Calculated properties

When the etch step (*Si)3SiH + F2(g) → (*Si)3SiF + HF(g) (F2 replacing H) on Si(111) terminated with one H per outermost Si atom (surface area of 1.15 nm² per cell) is calculated with r²SCAN+rVV10, the length of the Si–F bond formed in the reaction, in the product geometry is 1.62 Å. We ran r²SCAN+rVV10 on the etch step (*O)3SiF + HF(g) → (*O)2SiF2 + *OH (HF breaking the Si-O back bond, with a neighbouring group of the surface as the proton's relay) on SiO₂ (amorphous, free surface OH: 1.4 nm⁻²) (site: Si, initial bonds: F 1.58 Å, O 1.62 Å, O 1.64 Å, O 1.66 Å, bond broken: 1.62 Å, cell area: 1.45 nm²) (remark: one patch of a glass that a learned potential made; one site of one small amorphous model; the surface is metastable, as it has a lower form) and found that its r(Si–F) (newly formed bond, product) is 1.58 Å, its length of the new O-H bond in the product (shorter of two) is 0.96 Å and its length of the new O-H bond in the product (longer of two) is 0.96 Å. We ran r²SCAN+rVV10 on the etch step (*Ge)(*GeH)(*Si)SiF + HF(g) + H2O(g) → (*Ge)(*Si)SiF2 + *GeH2 + H2O(g) (HF breaking the Si-Ge dimer bond, with H2O as the proton's relay) on Si₀.₅Ge₀.₅(100)-(2×1) surface, each dimer atom capped by one H (one Si at the site coordinated before the step to F at 1.61 Å, Si at 2.36 Å and Ge at 2.39 and 2.45 Å, 1.22 nm² simulation cell) (remark: one random arrangement of the alloy) and found that its length of the Si–F bond formed in the reaction, in the product geometry is 1.60 Å and its length of the Ge–H bond formed in the reaction, in the product geometry is 1.52 Å. When the etch step (*N)2(*NH)SiF + HF(g) → (*N)2SiF2···*NH2 (HF adding across the Si-N back bond (to *NH); biaxially strained by -2%) on β-Si₃N₄(0001) (NH₂: 6.0 nm⁻², NH: 6.0 nm⁻²) (simulation cell of 1.44 nm²) is calculated with r²SCAN+rVV10, the r(Si–F) (newly formed bond, product) is 1.70 Å and the r(N–H) (newly formed bond, product) is 1.05 Å.